First-principles data

GaAs (gallium(III) arsenide) (F-43m), ordered substitutional alloy with Si occupying 1/8 of the As sites, neutral Ga8As7Si cell of symmetry F-43m, in tension along [111], other stresses relaxed by HSE06 on r2SCAN geometries (remark: not checked against measurements; a rough estimate, from a coarse k-mesh; earlier instabilities weren't tested) → theoretical tensile strength (estimated at the strain of the r2SCAN stress peak) 13.7 GPa
AlN (P63mc), ordered alloy with As on 1 of 8 N sites, wurtzite structure, neutral Al8N7As cell of symmetry P3m1, in tension along [0001], other stresses relaxed by HSE06 on r2SCAN geometries (remark: not checked against measurements; earlier instabilities weren't tested) → theoretical tensile strength (estimated at the strain of the r2SCAN stress peak) 27.6 GPa
Hg_Al substitutional defect at the Σ5(210)[001] STGB in fcc Al, one Hg atom per 0.18 nm² of boundary, pulled along its normal at 0 K with the lateral lattice held, 32-site bicrystal 4.0 Å across at its narrowest with boundaries 15 Å apart by GGA-PBEsol (remark: not checked against measurements; usually a few % past an instability) → peak normal stress σ_max in an ab initio tensile test 8.3 GPa
Ge (germanium) (Fd-3m), in tension along [100], other stresses relaxed by GGA-PBEsol (remark: the same calculation in r2SCAN missed its lab check) → ideal tensile strength (first maximum of the true stress) 15.4 GPa
Si (Fd-3m), under a constant hydrostatic tension of 2 GPa, in tension along [111], other stresses relaxed, stress and strain counted from the hydrostatic state by HSE06 on r2SCAN geometries (remark: not checked against measurements) → theoretical tensile strength (estimated at the strain of the r2SCAN stress peak) 20.4 GPa